{"compound": "amorphous In-Zn oxide (In:Zn = 1:2)", "system": "O atom (bonded to 4 Zn; 3.55 Å from the defect) at interstitial H (charge -1; as a hydroxyl; nearest metals Zn at 2.5 Å, Zn at 2.7 Å, In at 2.8 Å, Zn at 2.8 Å and In at 3.1 Å)", "method": "r2SCAN meta-GGA", "remark": "not checked against measurements; a learned potential made the glass; it may ionize in a larger cell; metals trap two of the electrons, and in HSE06 such forms are almost never as stable as charge +1; includes a lasting rearrangement of the glass; without the cell's charged background, about 0.2 eV higher per unit of positive charge; with the core hole its sign may differ", "initial-state O 1s binding-energy shift (relative to its element's mean in the defect-free film) [eV]": -0.14, "initial-state O 1s binding-energy shift (relative to the same atom without the defect) [eV]": 0.04}
{"compound": "amorphous Ga-Zn oxide (Ga:Zn = 2:1)", "system": "O atom (bonded to 3 Ga; 2.87 Å from the defect) at an O vacancy holding two H (charge 0; as two H on metals; the missing O was bonded to 2 Ga and 1 Zn; nearest metals Ga at 2.0 Å, Zn at 2.0 Å, Ga at 2.3 Å, Ga at 3.2 Å and Ga at 3.2 Å)", "method": "r2SCAN meta-GGA", "remark": "not checked against measurements; a learned potential made the glass; with the core hole its sign may differ", "initial-state O 1s binding-energy shift (relative to its element's mean in the defect-free film) [eV]": 0.90, "initial-state O 1s binding-energy shift (relative to the same atom without the defect) [eV]": 0.48}